Computed values

compound & system & functional & remark & result \\
\hline
Ni/Si-terminated NiSi(010) with one Si atom 5.0 Å below the surface replaced by Ge & indices refer to a cell with b < a < c & rev-vdW-DF2 & - & signed vertical distance of Ge above the clean slab's top atoms -4.96 Å; off-site relaxation distance of germanium 0.04 Å; closest germanium–nickel contact distance 2.33 Å; closest germanium–silicon contact distance 2.71 Å; Bader charge of the germanium atom 0.24 e; max. host atom displacement 0.09 Å \\
Ge-substituted PtSi(011) (Si-terminated, one Si → Ge, site depth 1.9 Å) & indices refer to a cell with b < a < c & rev-vdW-DF2 & - & signed vertical distance of Ge above the clean slab's top atoms -1.88 Å; off-site relaxation distance of germanium 0.03 Å; closest germanium–platinum contact distance 2.50 Å; closest germanium–silicon contact distance 2.80 Å; Bader charge of the germanium atom 0.55 e; max. host atom displacement 0.10 Å \\
substitutional Ge impurity at a lattice site 2.1 Å beneath the (110) surface of Mo & - & rev-vdW-DF2 & run without spin, though it may be magnetic & signed vertical distance of Ge above the clean slab's top atoms -2.15 Å; off-site relaxation distance of germanium 0.03 Å; closest germanium–molybdenum contact distance 2.70 Å; Bader charge of the germanium atom -0.40 e; max. host atom displacement 0.07 Å \\
Ge in place of one Al atom in the top plane of the Al-terminated θ-CuAl2(001) surface & - & rev-vdW-DF2 & - & signed vertical distance of Ge above the clean slab's top atoms -0.09 Å; off-site relaxation distance of germanium 0.23 Å; closest germanium–copper contact distance 2.51 Å; closest germanium–aluminum contact distance 2.59 Å; Bader charge of the germanium atom -0.63 e; max. host atom displacement 0.18 Å \\
Sc-terminated ScSi(010) with one Sc atom in the surface plane replaced by Ge & axes c < a < b & rev-vdW-DF2 & run without spin, though it may be magnetic & signed vertical distance of Ge above the clean slab's top atoms -0.07 Å; off-site relaxation distance of germanium 0.07 Å; closest germanium–silicon contact distance 2.77 Å; closest germanium–scandium contact distance 3.08 Å; Bader charge of the germanium atom -0.03 e; max. host atom displacement 0.07 Å \\
Al/Co-terminated CoAl(110) with one Co atom 4.1 Å below the surface replaced by Ge & - & rev-vdW-DF2 & - & signed vertical distance of Ge above the clean slab's top atoms -4.02 Å; off-site relaxation distance of germanium 0.12 Å; closest germanium–aluminum contact distance 2.55 Å; closest germanium–cobalt contact distance 2.73 Å; Bader charge of the germanium atom -1.32 e; max. host atom displacement 0.21 Å \\
germanium substituting for a single silicon atom 3.5 Å beneath the nickel-terminated (100) surface of delta-Ni$_2$Si & indices refer to a cell with b < a < c & rev-vdW-DF2 & - & signed vertical distance of Ge above the clean slab's top atoms -3.48 Å; off-site relaxation distance of germanium 0.05 Å; closest germanium–nickel contact distance 2.32 Å; Bader charge of the germanium atom 0.21 e; max. host atom displacement 0.11 Å \\
Ge in place of one Ni atom 3.8 Å below the Si-terminated NiSi2(111) surface & - & rev-vdW-DF2 & - & signed vertical distance of Ge above the clean slab's top atoms -3.64 Å; off-site relaxation distance of germanium 0.17 Å; closest germanium–silicon contact distance 2.52 Å; Bader charge of the germanium atom -0.37 e; max. host atom displacement 0.41 Å \\
germanium replacing one molybdenum atom 4.6 Å beneath the silicon-terminated (10$\bar{1}$1) face of hexagonal MoSi$_2$ & - & rev-vdW-DF2 & - & signed vertical distance of Ge above the clean slab's top atoms -4.31 Å; off-site relaxation distance of germanium 0.45 Å; closest germanium–silicon contact distance 2.55 Å; closest germanium–molybdenum contact distance 2.87 Å; Bader charge of the germanium atom -0.07 e; max. host atom displacement 0.34 Å \\